First-principles data

amorphous In-Ga oxide (In:Ga = 3:1), metal with a share of the trapped electrons at interstitial H (charge -1; with two electrons trapped on metals) / LAK on r²SCAN geometries (remark: such values missed their lab check, which had only other elements; a learned potential made the glass; most sites may ionize in a larger cell; some sites aren't minima in HSE06; most sites include a lasting rearrangement of the glass; most sites are probably less stable than at charge +1) / 13-site mean of the magnitude of C_Q = eQV_zz/h for In-115 bound to 5 O: 210 MHz
amorphous In-Ga-Zn oxide (In:Ga:Zn = 1:3:2), metal with a share of the trapped electrons at interstitial H (charge -1; with two electrons trapped on metals) / HSE06 on r²SCAN geometries (remark: such values missed their lab check, which had only other elements; a learned potential made the glass; some sites may ionize in a larger cell; some sites include a lasting rearrangement of the glass; most sites are probably less stable than at charge +1) / 6-site mean of the magnitude of C_Q = eQV_zz/h for In-115 bound to 5 O: 342 MHz
amorphous In-Zn-O with In:Zn = 1:1, metal atom (of those within 4 Å) whose 1s level changes most at an O vacancy (charge +2) / r²SCAN (remark: such values missed their lab check, which had only other elements; a learned potential made the glass; some sites aren't minima in HSE06; some sites include a lasting rearrangement of the glass) / site-averaged magnitude of C_Q for ¹¹⁵In (15 sites with In in that position): 271 MHz / unsigned quadrupolar coupling C_Q of the ¹¹⁵In nucleus, lowest value among 15 sites where the species is In: 173 MHz / ¹¹⁵In nuclear quadrupole coupling constant C_Q (absolute value, maximum over 15 indium sites): 397 MHz / SD (1σ) of abs(C_Q) for ¹¹⁵In over 15 In sites: 71 MHz / 5-site mean of the magnitude of C_Q = eQV_zz/h for In-115 bound to 4 O: 295 MHz / 8-site mean of the magnitude of C_Q = eQV_zz/h for In-115 bound to 5 O: 254 MHz